Crystal, Method, Net magnetic moment [μB per atom]
cementite-type Co3C, r2SCAN, 0.98